Calculated properties

Calculations on InBr [Cmcm] (-3% biaxial strain in the (010) plane) with LDA yield an E_strained − E_unstrained of 8.526 meV/atom and an average of the two in-plane principal stresses (tension taken as positive) of -1.594 GPa. With SevenNet-l3i5 (machine-learned potential), we obtain for Mg3VNi4 [R-3m] (-1.6% uniaxial strain along [11-20]) an E_strained − E_unstrained of 1.078 meV/atom and a longitudinal stress in uniaxial tension (+) or compression (−) of -1.549 GPa. Calculations on Cs2Cu2ZrTe4 [C222] (-2.25% biaxial strain in the (001) plane, other dimensions held) with WC yield an E_strained − E_unstrained of 7.295 meV/atom and an average of the two in-plane principal stresses (tension taken as positive) of -1.776 GPa. Calculations on ordered CoGa0.8Al0.2 [P4/mmm] (+0.75% uniaxial strain along [110]) with PBEsol yield an E_strained − E_unstrained of 0.562 meV/atom and a longitudinal stress in uniaxial tension (+) or compression (−) of 1.831 GPa. With PET-OMat-S (machine-learned potential), we obtain for rock salt CoO [Fm-3m] (+1.6% biaxial strain in the (110) plane, other dimensions held) (remark: not the ground state) an E_strained − E_unstrained of 5.560 meV/atom and an average of the two in-plane principal stresses (tension taken as positive) of 5.392 GPa. With PET-MAD-S 1.6 (machine-learned potential), we obtain for Lu4CuIn3 [P4/mmm] (+1.6% biaxial strain in the (001) plane) an E_strained − E_unstrained of 3.445 meV/atom and an average of the two in-plane principal stresses (tension taken as positive) of 1.432 GPa. With PET-OMat-S (machine-learned potential), we obtain for ordered ZnInAsSe0.5S0.5 [Pm] (+2.25% shear strain between [100] and [010]) an E_strained − E_unstrained of 0.673 meV/atom and a shearing stress of 0.357 GPa. Calculations on Cu2AuGaSe4 [I-42m] (+2% biaxial strain in the (100) plane) with r²SCAN yield an E_strained − E_unstrained of 1.474 meV/atom and an average of the two in-plane principal stresses (tension taken as positive) of 0.644 GPa. With PBEsol, we obtain for Sn4Ge5Si5 [R3m] (+1% biaxial strain in the (0001) plane) an E_strained − E_unstrained of 2.108 meV/atom and an average of the two in-plane principal stresses (tension taken as positive) of 1.404 GPa. With PET-OMat-S (machine-learned potential), we obtain for V2FeCo3 [C2] (+4.5% biaxial strain in the (001) plane) an E_strained − E_unstrained of 46.68 meV/atom and an average of the two in-plane principal stresses (tension taken as positive) of 13.37 GPa. Calculations on AgZnNbO4 [I-4] (+0.75% biaxial strain in the (001) plane) with PBEsol yield an E_strained − E_unstrained of 0.136 meV/atom and an average of the two in-plane principal stresses (tension taken as positive) of 0.245 GPa. With PET-OMat-S (machine-learned potential), we obtain for TiV2CrC4 [R3m] (+1.5% biaxial strain in the (0001) plane) an E_strained − E_unstrained of 6.695 meV/atom and an average of the two in-plane principal stresses (tension taken as positive) of 7.636 GPa. Calculations on Ti2FeIr2CuGa2 [P-4m2] (-1.5% biaxial strain in the (001) plane) with r²SCAN (remark: doubtful) yield an E_strained − E_unstrained of 5.685 meV/atom and an average of the two in-plane principal stresses (tension taken as positive) of -4.314 GPa. With PET-OMat-S (machine-learned potential), we obtain for CaFeOTe [P21/m] (-1% biaxial strain in the (001) plane) an E_strained − E_unstrained of 2.019 meV/atom and an average of the two in-plane principal stresses (tension taken as positive) of -1.567 GPa. With r²SCAN, we obtain for GeSb2Te4 [R-3m] (+4.5% biaxial strain in the (0001) plane, other dimensions held) (remark: doubtful) an E_strained − E_unstrained of 36.43 meV/atom. Calculations on Fe3PtNi4 [C2/m] (-1.5% biaxial strain in the (010) plane) with PET-OMat-S (machine-learned potential) yield an E_strained − E_unstrained of 3.418 meV/atom and an average of the two in-plane principal stresses (tension taken as positive) of -3.198 GPa.